LiBC (P63/mmc)
functional: AMSET without the carriers' screening of phonons (r2SCAN's bands fitted to HSE06's, with spin-orbit coupling)
Seebeck coefficient with 10¹⁹ electrons per cm³ at 300 K by AMSET: -275 μV/K
rate at which polar phonons scatter electrons in the pure crystal at 300 K: 4.8 per ps

AgInSeTe (I212121), temperature: 300, bands: hse06, carriers: electrons, doping: 19
functional: AMSET without the carriers' screening of phonons (r2SCAN's bands fitted to HSE06's, with spin-orbit coupling)
Seebeck coefficient with 10¹⁹ electrons per cm³ at 300 K by AMSET: -72 μV/K
peak power factor with electrons at 300 K by AMSET: 4.3 μW/(cm K²)
peak power factor with electrons at 300 K by AMSET along the best axis: 4.5 μW/(cm K²)
ratio of the best axis's peak power factor with electrons at 300 K by AMSET to the worst axis's at that doping: 1.1
peak figure of merit with electrons at 300 K for an assumed lattice: 0.12